Simulation summary

Formula; System; Theory; Remark; Result
reaction cyclo[CH(SiI)CHCHCHCH]* → cyclo[CH(Si)CHCHCHCH]* + I* on PtSi(011); -; non-spin-polarized r2SCAN+rVV10//rev-vdW-DF2; "the same calculation in rev-vdW-DF2 missed its lab check; these minima needn't be the lowest"; "forward Eb with the local minimum just ahead of the TS on the path as initial state 0.052 eV; reverse barrier height measured from the first local minimum past the saddle point 0.466 eV"
H_i in amorphous InGaZnO4 with a low mass density of 5.24 g/cm³; charge -1, hydroxyl configuration, O coordinated to Ga at 2.02 Å and In at 2.18 Å, second-nearest O to H at 1.64 Å; r²SCAN; "a learned potential made the glass; this method's wavenumbers just missed their lab check"; "ω(O-H), harmonic stretch 2989 cm^-1; R_O-H 1.002 angstrom; H Bader charge 0.62 e"
gaseous ZnMe(SMe)⁺; doublet, cation of: (methanethiolato)(methyl)zinc; ωB97X-D3(BJ); -; "Zn partial atomic charge (Hirshfeld) 0.60 e; charge on the methyl ligand from Hirshfeld population analysis -0.07 e; Hirshfeld charge on the methanethiolato ligand 0.47 e; Hirshfeld spin density on Zn 0.04; net Hirshfeld spin population (α − β) on Me -0.01; Hirshfeld spin population on the methanethiolato ligand 0.97"
V_O defect in amorphous In-Ga-Zn oxide, In/Ga/Zn = 4/1/1; -; r²SCAN; "a learned potential made the glass; not checked against measurements"; standard deviation across sites of the minimum activation energy for a single vacancy jump, in the +2 charge state 0.26 eV